Computed values

crystal & case & theory & remark & σ$_{max}$ (total electron-impact ionization) [Å²] \\
\hline
gaseous AlMe & name: methylaluminium & binary-encounter-Bethe (BEB) theory on Hartree-Fock orbitals with an ωB97M-V threshold & this method missed its lab check & 7.22 \\